Formula	Symmetry	expt.	Functional	Remark	Heat of formation [eV/atom]
NbPdSi	No. 62	-	TM	doubtful: it includes the strain energy of another functional's geometry	-0.8
Cu2Nb	No. 139	-	vdW-DF3-opt2	doubtful: it includes the strain energy of another functional's geometry	0.0
CdHK2Sb	No. 11	-	AM05	doubtful: it includes the strain energy of another functional's geometry	-0.4
BrCl5O6Os3	No. 42	-	vdW-DF-cx	doubtful: it includes the strain energy of another functional's geometry	-0.9
AgCuGeSe3	Cc	-	r²SCAN	-	-0.3
Mg6SiCTe2	Fm-3m	-	PET-OMAD-S (machine-learned potential)	-	-0.3
HfS6SnTi	No. 8	-	rev-vdW-DF2	-	-1.2
Ba2HfNbO6	Fm-3m	-	GGA-PBEsol	-	-3.2
Ba5LiNb4O15	No. 166	-	LDA	doubtful: it includes the strain energy of another functional's geometry	-3.2
FeGa3Mg2	No. 63	-	HSE	doubtful: it includes the strain energy of another functional's geometry	-0.1
AlInPo2	No. 140	-	HSE	-	-0.3
BaBrClH	No. 6	-	WC	doubtful: it includes the strain energy of another functional's geometry	-1.9
FeLa2MgS3Se3	No. 146	-	MACE-MPA-0 (machine-learned potential)	-	-1.3
rock-salt AsIn	No. 225	AsIn (F-43m): formation enthalpy -13.5 kcal/mol (298 K)	vdW-DF-cx	-	-0.1
Au5Cu3	No. 123	-	r²SCAN	-	-0.1
InPd2Th2	No. 127	-	r2SCAN+D3(BJ)-ATM+SOC	doubtful: it includes the strain energy of another functional's geometry	-0.9
O8Si2SnTi	No. 47	-	MACE-MPA-0 (machine-learned potential)	-	-2.5
CaSr4Te5	No. 139	-	LDA	doubtful: it includes the strain energy of another functional's geometry	-1.8
Li2TiTeO6	R3	-	HSE	-	-2.1
AsIn4P2Sb	No. 38	-	AM05	doubtful: it includes the strain energy of another functional's geometry	-0.1
SrLaAu3	Cmcm	-	r2SCAN+SOC	doubtful: it includes the strain energy of another functional's geometry	-0.9
Ba4Se3Te	No. 229	-	MS-PBEl	-	-1.9
BaGa3	No. 194	-	HSE	doubtful: it includes the strain energy of another functional's geometry	-0.4
ReSe8Sn3	No. 8	-	rev-vdW-DF2	-	-0.1